First-principles data

[binary-encounter-Bethe (BEB) theory on Hartree-Fock orbitals with an ωB97M-V threshold] gaseous CF3I, name: trifluoroiodomethane (remark: not checked against measurements): peak total electron-impact ionization cross section = 8.66 Å², electron energy at the peak of the ionization cross section = 84 eV
[binary-encounter-Bethe (BEB) theory on Hartree-Fock orbitals with an ωB97M-V threshold] gaseous AsHF, name: fluorohydridoarsenic (remark: not checked against measurements): peak total electron-impact ionization cross section = 4.83 Å², electron energy at the peak of the ionization cross section = 76 eV
[binary-encounter-Bethe (BEB) theory on Hartree-Fock orbitals with an ωB97M-V threshold] gaseous SF5Cl, name: chloropentafluorosulfur: peak total electron-impact ionization cross section = 9.51 Å²
[binary-encounter-Bethe (BEB) theory on Hartree-Fock orbitals with an ωB97M-V threshold] gaseous Sn(NHMe)(NEtMe), name: (ethylmethylamido)(methylamido)tin (remark: not checked against measurements): peak total electron-impact ionization cross section = 20.6 Å², electron energy at the peak of the ionization cross section = 69 eV
[binary-encounter-Bethe (BEB) theory on Hartree-Fock orbitals with an ωB97M-V threshold] gaseous AgCl(CO), name: carbonylchlorosilver (remark: not checked against measurements; Hartree-Fock's electronic state may differ from DFT's): peak total electron-impact ionization cross section = 10.7 Å², electron energy at the peak of the ionization cross section = 80 eV
[binary-encounter-Bethe (BEB) theory on Hartree-Fock orbitals with an ωB97M-V threshold] gaseous SiMe2(SiH3), name: dimethyl(silyl)silicon (remark: not checked against measurements): peak total electron-impact ionization cross section = 14.0 Å², electron energy at the peak of the ionization cross section = 63 eV
[binary-encounter-Bethe (BEB) theory on Hartree-Fock orbitals with an ωB97M-V threshold] gaseous VCl3(NMe2), name: trichloro(dimethylamido)vanadium (remark: not checked against measurements; its ionization threshold is unsure; Hartree-Fock's electronic state may differ from DFT's): peak total electron-impact ionization cross section = 19.3 Å², electron energy at the peak of the ionization cross section = 75 eV
[binary-encounter-Bethe (BEB) theory on Hartree-Fock orbitals with an ωB97M-V threshold] gaseous SeOF, name: fluorooxoselenium (remark: not checked against measurements): peak total electron-impact ionization cross section = 5.36 Å², electron energy at the peak of the ionization cross section = 93 eV